strained cells' levels (r²SCAN, without spin-orbit coupling) predicts that AuAlGeSe4 (space group I-4) (temperature: 600, bands: hse06, carriers: holes, doping: 19) has a hole deformation potential of 1.3 eV.

strained cells' levels (r²SCAN, without spin-orbit coupling) gives trigonal Te4S (space group P3221) (temperature: 300, bands: hse06, carriers: holes, doping: 19) a hole deformation potential of 2.4 eV.

strained cells' levels (r²SCAN, without spin-orbit coupling) predicts that tetragonal Cu2HgO2 (space group P41212) (temperature: 600, bands: hse06, carriers: holes, doping: 19) has a hole deformation potential of 1.4 eV.

strained cells' levels (r²SCAN, without spin-orbit coupling) gives LiGa6Si (space group Cmc21) a hole deformation potential of 1.9 eV.

strained cells' levels (r²SCAN, without spin-orbit coupling) gives orthorhombic Cs2NiO4 (space group Pnma) (temperature: 600, bands: hse06, carriers: holes, doping: 19) a hole deformation potential of 0.6 eV.

strained cells' levels (r²SCAN, without spin-orbit coupling) predicts that HgIn4P4S (space group R3m) has a hole deformation potential of 2.1 eV.

strained cells' levels (r²SCAN, without spin-orbit coupling) predicts that rhombohedral Bi2Te3 (temperature: 300, bands: hse06, carriers: holes, doping: 19) has a hole deformation potential of 4.2 eV.

strained cells' levels (r²SCAN, without spin-orbit coupling) gives monoclinic PbS5 (space group P21/m) (temperature: 300, bands: hse06, carriers: holes, doping: 19) a hole deformation potential of 0.9 eV.

strained cells' levels (r²SCAN, without spin-orbit coupling) gives rhombohedral Sn6Ge7Te10S3 (space group R3) (temperature: 300, bands: hse06, carriers: holes, doping: 19) a hole deformation potential of 3.8 eV.

strained cells' levels (r²SCAN, without spin-orbit coupling) predicts that cubic CdTe2 (space group Pa-3) (temperature: 600, bands: hse06, carriers: holes, doping: 19) has a hole deformation potential of 2.7 eV.

strained cells' levels (r²SCAN, without spin-orbit coupling) gives orthorhombic Cd2ZnAs6 (space group F222) (temperature: 900, bands: hse06, carriers: holes, doping: 19) a hole deformation potential of 0.5 eV.

strained cells' levels (r²SCAN, without spin-orbit coupling) gives orthorhombic CdAs (space group Pbca) (temperature: 300, bands: hse06, carriers: holes, doping: 19) a hole deformation potential of 1.5 eV.

strained cells' levels (r²SCAN, without spin-orbit coupling) gives monoclinic BaPTe3 (space group P21/c) (temperature: 900, bands: hse06, carriers: holes, doping: 19) a hole deformation potential of 0.7 eV.

strained cells' levels (r²SCAN, without spin-orbit coupling) gives cinnabar HgTe (space group P3121) (temperature: 600, bands: hse06, carriers: holes, doping: 19) a hole deformation potential of 2.4 eV.

strained cells' levels (r²SCAN, without spin-orbit coupling) gives Cu4GeO4 (space group I-4m2) (temperature: 300, bands: hse06, carriers: holes, doping: 19) a hole deformation potential of 2.0 eV.

strained cells' levels (r²SCAN, without spin-orbit coupling) gives monoclinic CdZnSb2 (space group P21/c) a hole deformation potential of 1.9 eV.

strained cells' levels (r²SCAN, without spin-orbit coupling) predicts that Tl3AsSe3 (space group P213) (temperature: 600, bands: hse06, carriers: holes, doping: 19) has a hole deformation potential of 1.4 eV.

strained cells' levels (r²SCAN, without spin-orbit coupling) predicts that rhombohedral Cu3Au3Nb2Se8 (space group R3m) (temperature: 600, bands: hse06, carriers: holes, doping: 19) has a hole deformation potential of 1.1 eV.

strained cells' levels (r²SCAN, without spin-orbit coupling) gives Ca7Ge2Bi2 (space group R-3m) (temperature: 900, bands: hse06, carriers: holes, doping: 19) a hole deformation potential of 2.5 eV.

strained cells' levels (r²SCAN, without spin-orbit coupling) gives AuAlGeTe4 (space group I-4) (temperature: 600, bands: hse06, carriers: holes, doping: 19) a hole deformation potential of 3.0 eV.

strained cells' levels (r²SCAN, without spin-orbit coupling) gives orthorhombic Sn2As3P (space group Imm2) (temperature: 900, bands: hse06, carriers: holes, doping: 19) a hole deformation potential of 1.2 eV.

strained cells' levels (r²SCAN, without spin-orbit coupling) predicts that tetragonal Ga2Se5 (space group I4/m) (temperature: 900, bands: hse06, carriers: holes, doping: 19) has a hole deformation potential of 1.2 eV.

strained cells' levels (r²SCAN, without spin-orbit coupling) predicts that tetragonal NaMgSb (space group P4/nmm) (temperature: 900, bands: hse06, carriers: holes, doping: 19) has a hole deformation potential of 3.2 eV.

strained cells' levels (r²SCAN, without spin-orbit coupling) predicts that tetragonal LuSc5Au6Sb8 (space group I-4) (temperature: 600, bands: hse06, carriers: holes, doping: 19) has a hole deformation potential of 0.6 eV.

strained cells' levels (r²SCAN, without spin-orbit coupling) gives Ag2MgGeTe4 (space group Pmn21) (temperature: 900, bands: hse06, carriers: holes, doping: 19) a hole deformation potential of 2.0 eV.

strained cells' levels (r²SCAN, without spin-orbit coupling) gives HgAsP (space group P41212) (temperature: 600, bands: hse06, carriers: holes, doping: 19) a hole deformation potential of 2.0 eV.

strained cells' levels (r²SCAN, without spin-orbit coupling) gives orthorhombic Sc2Au3Sb3 (space group Imm2) (temperature: 300, bands: hse06, carriers: holes, doping: 19) a hole deformation potential of 2.5 eV.

strained cells' levels (r²SCAN, without spin-orbit coupling) gives rhombohedral MgSb2Te4 (space group R-3m) (temperature: 600, bands: hse06, carriers: holes, doping: 19) a hole deformation potential of 5.5 eV.

strained cells' levels (r²SCAN, without spin-orbit coupling) predicts that Mg3HgCd2Sb12 (space group C2) (temperature: 600, bands: hse06, carriers: holes, doping: 19) has a hole deformation potential of 1.1 eV.

strained cells' levels (r²SCAN, without spin-orbit coupling) gives monoclinic Ca4SbBr5 (space group C2/m) a hole deformation potential of 3.2 eV.

strained cells' levels (r²SCAN, without spin-orbit coupling) gives rhombohedral Cu3TaTe3Se (space group R3m) (temperature: 600, bands: hse06, carriers: holes, doping: 19) a hole deformation potential of 1.2 eV.

strained cells' levels (r²SCAN, without spin-orbit coupling) predicts that rhombohedral AgCu3O2 (space group R-3m) (temperature: 600, bands: hse06, carriers: holes, doping: 19) has a hole deformation potential of 3.1 eV.